First-principles data

At the r²SCAN on HSE06 geometries level, a nitrogen–germanium defect pair (N_{O}–Ge_{Al}) in sapphire (aluminum oxide) (+1 charge state, S = 1/2, symmetry close to C1) shows an integrated spin density summed over all Al sites of 0.02 electrons, an integrated spin density summed over all Ge sites of 0.00 electrons, an integrated spin density summed over all N sites of 0.79 electrons and an integrated spin density summed over all O sites of 0.19 electrons.